At the PBEsol on HSE06 geometries level, Be on Si's site in 4H-SiC (space group P63mc) (4H polytype, charge 0, spin 1, on the hexagonal site of Si, about Cs symmetry, nucleus: C with 3 Si at 1.87 Å and 1 Be at 2.07 Å, with the most spin, mean of 2 alike) shows a ¹³C isotropic hyperfine parameter a_iso of 16.1 MHz, an anisotropic ¹³C HFC A_aniso (A∥ = A_iso + 2A_aniso) of 12.5 MHz and an integrated spin magnetization in the atom's Voronoi volume of 0.296 electrons. At the r2SCAN on r2SCAN+rVV10 geometries level, a C atom (in CH3; bonded to 3 H, and to Ga of the surface; one of 2 alike) of reacted AlMe3 (split into CH3Al (on Ga and N) and 2 × CH3 (on Ga)) on clean GaN(101̄0) (coverage 1.01 × 10¹⁴ cm⁻²) (remark: other products may be lower) shows an initial-state Bader charge of C (no core hole) of -0.43 e, a Bader charge on C in the core-hole state, including the charge of the hole of -1.23 e and a Bader electrons gained by the adsorbate upon core-hole creation (overestimates the charge transfer) of 0.37. At the HSE06 level, the hydrogen interstitial adjacent to a silver dopant on a zinc site in wurtzite zinc oxide (lowest-energy structure taken separately for each charge) (remark: not checked against measurements) shows a change in defect formation energy at -1.5% volumetric strain under hydrostatic deformation, charge state 0 of 176 meV, a change in defect formation energy at +1.5% volumetric strain under hydrostatic deformation, charge state 0 of -173 meV, a change in defect formation energy at -2% biaxial strain in the (001) plane for charge state 0 of 200 meV, a change in defect formation energy at +2% biaxial strain in the (001) plane for charge state 0 of -275 meV, a strain-induced shift in formation energy for the lowest-energy defect orientation, uniaxial stress along [100], -1% strain, q = 0 of 31 meV and a strain-induced shift in formation energy for the lowest-energy defect orientation, uniaxial stress along [100], +1% strain, q = 0 of -38 meV. At the HSE06 level, the nitrogen interstitial adjacent to a tantalum dopant on a hafnium site in m-hafnia (lowest-energy structure taken separately for each charge) (remark: not checked against measurements) shows a change in defect formation energy at -1.5% volumetric strain under hydrostatic deformation, charge state 0 of 78 meV, a change in defect formation energy at +1.5% volumetric strain under hydrostatic deformation, charge state 0 of -55 meV, a change in defect formation energy at -2% biaxial strain in the (001) plane for charge state 0 of -131 meV, a change in defect formation energy at +2% biaxial strain in the (001) plane for charge state 0 of 144 meV, a ΔE^f (q = 0, σ ∥ [100], ε = -1%) of 18 meV and a ΔE^f (q = 0, σ ∥ [100], ε = +1%) of -10 meV. At the PBEsol level, a free-standing 1.19 nm thick (0001) film of Co (space group P63/mmc) (6 atomic layers, with 9.6 H atoms/nm² adsorbed in an ordered layer on the top face) shows a relaxed interlayer distance between layers 1 and 2 from the top of 1.940 angstrom, a relaxed interlayer distance between layers 2 and 3 from the top of 2.002 angstrom and a relaxed interlayer distance between layers 3 and 4 from the top of 1.960 angstrom. According to PBEsol, the band of the rock of CH3 bonded to Pt (6 modes per cell) at the reacting site after the step Pt(MeCp)Me3 → C9H15Pt* + H* (Pt(MeCp)Me3 dissociates at a C-H bond of the ring's methyl) on bare Ru(0001) (1.0 nm² cell) (remark: not checked against measurements; the product may have lower forms) has an integrated IR absorption intensity per cell, polarised along the surface normal of 10 km/mol. At the r2SCAN level, the helium interstitial in palladium (space group Fm3̄m, #225) (He at its preferred site, with 6 Pd in its coordination shell) (remark: run without spin, though r2SCAN would give the crystal moments) shows a ħω_min of the three He normal modes (frozen host) of 57 meV, an energy quantum of the second-highest of the three localised helium vibrations with the host held fixed of 57 meV and a vibrational quantum hν of He in a rigid host (stiffest of three modes) of 57 meV. At the r2SCAN level, an In atom (bonded to 6 O at 2.10 to 2.36 Å) in amorphous indium gallium oxide with an atomic In:Ga ratio of 1:2 (melt-quench model no. 7, without defects) (remark: such values missed their lab check, which had only other elements; a learned potential made the glass) shows a quadrupole coupling constant C_Q of ¹¹⁵In of 250 MHz and a quadrupolar asymmetry parameter ηQ of 0.53. According to HSE06 on r2SCAN geometries, a Zn atom (bonded to 4 O; 3.82 Å from the defect) at an O vacancy (charge 0; the missing O was bonded to 2 In and 2 Zn; nearest metals In at 1.5 Å, In at 2.0 Å, Zn at 2.5 Å, Zn at 2.9 Å and Zn at 3.0 Å) in amorphous indium zinc oxide with an atomic In:Zn ratio of 1:3 (remark: such values missed their lab check; a learned potential made the glass; includes a lasting rearrangement of the glass) has a QCC C_Q for Zn-67 of 15.3 MHz. At the r2SCAN level, a manganese dopant on a silicon site in zircon-type hafnium silicate (remark: this charge state isn't settled) shows a Bader charge on Mn for defect charge state q = +3 of 2.09 e. According to PBEsol on HSE06 geometries, a zinc dopant on an aluminum site adjacent to a germanium dopant on an aluminum site in w-aluminum nitride (charge -1, spin 1/2, about C1 symmetry, nucleus: Zn with 4 N at 2.01 to 2.06 Å, part of the defect, 3.24 Å from the atom with the most spin) (remark: this charge is never the stable one) has a ⁶⁷Zn quadrupolar coupling constant CQ of 4.50 MHz and an integrated spin magnetization in the atom's Voronoi volume of 0.001 electrons. At the r2SCAN level, an O atom (bonded to 3 Ga; 1.77 Å from the defect) at interstitial H (charge -1; as a hydroxyl; nearest metals Ga at 2.3 Å, Ga at 2.5 Å, In at 2.6 Å, Ga at 2.6 Å and In at 2.9 Å) in amorphous indium gallium oxide with an atomic In:Ga ratio of 1:1 (remark: not checked against measurements; a learned potential made the glass; metals trap two of the electrons, and in HSE06 such forms are almost never as stable as charge +1; includes a lasting rearrangement of the glass; without the cell's charged background, about 0.2 eV higher per unit of positive charge; with the core hole its sign may differ) shows an O 1s binding energy shift in the initial-state approximation, relative to the O mean in the pristine film of 0.16 eV and an O 1s binding energy shift without final-state effects, relative to the same atom in the absence of the defect of 0.14 eV. According to harmonic transition-state theory on rev-vdW-DF2, the reaction Ir(EtCp)(cod)* → Ir(cyclo[CCH2CH2CHCHCH2CH2CH])(EtCp)* + H* on Ir(211) precovered with 7.7 CO per nm² (1.82 nm² cell, cod: 1,5-cyclooctadiene) (remark: this method missed its lab check on clean surfaces' barriers; the barrier may be too high, as the path starts above the reactants' lowest state; any barrier to entering the layer is left out; may be too fast, as any rise to the separated fragments isn't counted) has a base-10 logarithm of the reaction probability per incident gas molecule at 300 °C, if not blocked by the layer of -5.3. At the HSE06 level, a rhodium dopant on a zirconium site in monoclinic zirconium dioxide (space group P2₁/c, #14) (charge +1, spin 1, about C1 symmetry, nucleus: O with 1 Rh at 2.14 Å and 3 Zr at 2.17 to 2.45 Å, 2.14 Å from the atom with the most spin) shows an isotropic hyperfine interaction with the oxygen-17 nucleus of -2.40 MHz, an electron–nuclear dipolar coupling constant T for ¹⁷O (A∥ = A_iso + 2T) of -3.35 MHz, an eQV_zz/h at the ¹⁷O nucleus of -4.56 MHz, an electric field gradient asymmetry parameter of 0.03, an integrated spin magnetization in the atom's Voronoi volume of 0.029 electrons and a Ns↑ − Ns↓ in the atom's PAW sphere of 0.001 electrons. According to HSE06 ΔSCF on r2SCAN geometries, a Zn atom (neighbours O at 1.94, 1.97 and 2.01 Å; H at 1.63 Å; nearest metal Zn at 2.86 Å; 1.63 Å from the defect) at an O vacancy holding two H (charge 0; as two H on metals; the missing O was bonded to 2 In and 2 Zn; nearest metals Zn at 2.1 Å, Zn at 2.1 Å, In at 2.2 Å, In at 2.8 Å and Zn at 3.2 Å) in amorphous indium zinc oxide with an atomic In:Zn ratio of 1:5 (remark: not checked against measurements; a learned potential made the glass) has a Zn 2p chemical shift in binding energy, referenced to the average of all Zn sites in the defect-free film of 0.00 eV. According to HSE06, interstitial O near the a-Al₂O₃/a-InGa₃Zn₂O₈ interface (charge-dependent bonding (+1: 1 Al + 1 O, -2: 4 Al), 3.6 Å within a-Al₂O₃ from interface 1) (remark: one site in one model; this method missed its lab check) has a 0/-2 CTL referenced to the VBM of amorphous Al₂O₃ of 1.84 eV and an Ec − E(0/-2), amorphous Al₂O₃ of 3.60 eV.